DFT results

[DD-r²SCAN] wurtzite GaN (space group P63mc), Be on Ga's site next to a vacancy of N, in its lowest form at each charge (remark: its two charges lie on unlike sites or axes; not checked against measurements): E(2+/0) - E_VBM = 1.17 eV, d(ET − EV)/dp, +2/0 level = -35 meV/GPa, d(EC − ET)/dp, +2/0 level = 73 meV/GPa
[HSE06 ΔSCF on r²SCAN+rVV10 geometries] Si0.5Ge0.5(100), with OH on each dimer's Si and H on its Ge, on alternate sides of the row, surface Si atom (bonded to O, Si and Ge, and to O of the adsorbate; 1.4 Å below the adsorbate-free surface's top heavy atom) beside reacted hexafluoroacetylacetone (enol) (inserted into a surface Ge-Si bond), coverage 0.82 per nm² (remark: its lab check passed, but had no case like this; one random arrangement of the alloy; other products may be lower): Si 2p3/2 binding energy (referenced to the vacuum level of the adsorbate-free surface, calibrated to one measured line) = 105.50 eV, ΔEB(Si 2p3/2) relative to the substrate line = 1.77 eV